Computed values

Crystal  Symmetry  Theory  Remark  Result  observed
SrCu2SiS4  P3121, #152  r²SCAN  -  volumetric mass density 3.87 g/cm3; ΔE vs. competing phases -13 meV atom⁻¹; crystal binding energy relative to isolated atoms 4.33 eV atom⁻¹  SrCu2SiS4 (trigonal): density = 3.825 g/cm³ (from X-ray cell)
K-doped Ag at 500 K  -  r²SCAN  -  free energy change per solute atom on segregation from the bulk to grain boundaries -0.813 eV; segregation energy at the most favorable site -0.980 eV; volume change per solute atom 15.1 Å³  -
junction between InAs and AlSb, pseudomorphic on In0.875Al0.125As(001)  -  HSE06 + SOC  -  conduction band offset ΔE_c (positive if lower in the first layer) 1.28 eV; valence band offset ΔE_v (positive if lower in the second layer) -0.252 eV; computed energy gap of the first layer 0.308 eV; computed energy gap of the second layer 1.33 eV  the interface of AlSb with InAs: conduction band offset = 1.35 eV (in size), valence band offset = 0.18 eV (AlSb's edge is the higher, (001) face)
TaAs(103) (I41md)/HgF2(111) (Fm-3m) interface  -  r2SCAN+rVV10  this method failed a lab check: work of separation  ideal work of separation 1.76 J/m^2  -
Hf5Al3N  P63/mcm, #193  r²SCAN  -  volumetric mass density 10.33 g/cm3; ΔE vs. competing phases 50 meV atom⁻¹; crystal binding energy relative to isolated atoms 6.01 eV atom⁻¹; N(E_F) 0.56 per eV per atom  -
Ir(001) on MgGa2O4(001) (spinel structure)  -  r2SCAN+rVV10 with HSE06 band edges  -  Schottky barrier to the conduction band 1.79 eV  -
Co2Si(100) (Pnma)/C(100) (Fd-3m) contact  -  r2SCAN+rVV10 with HSE06 band edges  this method failed a lab check: a barrier's change between two metals on one substrate  Schottky barrier to the conduction band 4.40 eV; Schottky barrier to the valence band 0.904 eV  -
Ge0.875Sn0.125/Si0.96875Sn0.03125 on Si0.375Ge0.625(110)  -  HSE06 + SOC  -  valence band offset ΔE_v (positive if lower in the second layer) 0.962 eV; computed energy gap of the first layer 0.127 eV; computed energy gap of the second layer 0.927 eV  -